{"compound": "interstitial H in non-crystalline In-Si oxide of metal ratio In:Si = 5:1", "method": "r2SCAN", "remark": "a learned potential made the glass; not checked against measurements; the RPA puts such levels lower in energy", "standard deviation over samples of the transition level (+1/-1, between each charge's most stable site, counting only the hydride at -1) [eV]": 0.14}
{"compound": "a-In-Sn-Zn-O (In:Sn:Zn = 3:1:2) containing an H_i defect", "method": "HISS", "remark": "a learned potential made the glass; not checked against measurements", "standard deviation over samples of the transition level (+1/-1, between each charge's most stable site, counting only the hydride at -1) [eV]": 0.09}